DFT results

Crystal  Symmetry  Case  experiment  Functional  Result
Nb₆NiPt  Pm-3  -  -  r2SCAN meta-GGA  density ρ 10.01 g cm⁻³; mean nearest-neighbour (NN) spacing 2.624 Å; lattice parameter a 5.125 Å; mean distance d_avg of the 14 nearest atoms from the Nb site 2.978 Å
antiperovskite tetramanganese nitride  -  +1% uniaxial strain along [001]  unstrained Mn4N (Pm-3m): density 6.789 g/cm³ (X-ray density)  r2SCAN meta-GGA  density ρ 6.121 g cm⁻³; mean nearest-neighbour (NN) spacing 2.155 Å; shortest Mn nearest-neighbour distance 1.985 Å; first-shell Mn bond distance (max.) 2.826 Å; average lateral strain -0.346 %
CsNa₂BiF₆  R3  -  -  HSE06 hybrid DFT  density ρ 4.666 g cm⁻³; mean nearest-neighbour (NN) spacing 2.310 Å; lattice parameter a 6.232 Å; c lattice constant 15.93 Å; mean distance d_avg of the 6 nearest atoms from the Na site 2.363 Å
Ti₂TaSb  P4/mmm  -  -  r2SCAN meta-GGA  density ρ 9.180 g cm⁻³; mean nearest-neighbour (NN) spacing 2.867 Å; lattice parameter a 3.466 Å; c lattice constant 6.000 Å; mean distance d_avg of the 10 nearest atoms from the Sb site 2.909 Å
InGaSe₂  P-1  -  -  DFT (PBEsol)  density ρ 5.529 g cm⁻³; mean nearest-neighbour (NN) spacing 2.570 Å; lattice parameter a 6.200 Å; unit-cell parameter b 6.268 Å; c lattice constant 6.812 Å; average distance from Ga to its 4 nearest neighbors 2.432 Å
Zn₂Ga₂Sn  P-3m1  -  -  r2SCAN meta-GGA  density ρ 6.528 g cm⁻³; mean nearest-neighbour (NN) spacing 2.636 Å; lattice parameter a 4.115 Å; c lattice constant 6.747 Å; mean distance d_avg of the 7 nearest atoms from the Zn site 2.703 Å
NiSn  P63/mmc  -  a = 4.05, c = 5.12 Å (NiAs type)  r2SCAN meta-GGA  density ρ 8.665 g cm⁻³; mean nearest-neighbour (NN) spacing 2.563 Å; lattice parameter a 3.945 Å; c lattice constant 5.044 Å; mean distance d_avg of the 8 nearest atoms from the Ni site 2.583 Å
BeZnCd4Se6  Cm  -  -  r2SCAN meta-GGA  density ρ 5.433 g cm⁻³; mean nearest-neighbour (NN) spacing 2.434 Å; lattice parameter a 7.213 Å; unit-cell parameter b 12.48 Å; c lattice constant 6.775 Å; β angle of the conventional unit cell 90.03 °